Computed values

* Zr at the Σ9 (114)[1-10] symmetric tilt grain boundary in fcc Cu, one solute atom per 1.08 nm²: RPBE (remark: the same calculation in r2SCAN missed its lab check) segregation energy at the most stable site, relative to a substitutional site in bulk Cu (negative = favorable segregation) -0.77 eV